Calculated properties

Task: estimate the DFT-PBEsol result for CHfN$_2$Ti$_2$ (space group Imm2).
Answer: formation enthalpy -1.63 eV/atom